Nb (space group Im-3m) by PBE -> modulus of rigidity (G) 28 GPa, elastic modulus (E) 79 GPa [experiment: shear modulus 37.5 GPa (bcc), Young's modulus 100 GPa (bcc)]
PdAgCd2 (space group P4/mmm, no. 123) by r²SCAN -> modulus of rigidity (G) 20 GPa, elastic modulus (E) 58 GPa
HfCoGa (space group P-62m), no spin by r²SCAN -> modulus of rigidity (G) 71 GPa, elastic modulus (E) 186 GPa
arsenopyrite-type FeSbS by PBE -> modulus of rigidity (G) 96 GPa, elastic modulus (E) 227 GPa